Simulation summary

According to rev-vdW-DF2, the band of the Si-O stretch of OH bonded to Si (mixed with the motion of the slab's own bonds; 4 modes per cell) at the reacting site after the step B-O-H* + HfCl4 → B-O-HfCl3* + HCl (earlier: BCl3 binds at O-H and loses Cl as HCl, then H2O replaces the grafted group's Cl with OH, releasing HCl (twice)) on α-cristobalite SiO2(101) with 4.9 single silanols per nm² (1.6 nm² cell) (remark: such values missed their lab check in r2SCAN+rVV10; the product may have lower forms) has a harmonic wavenumber (intensity-weighted mean) of 935 cm-1.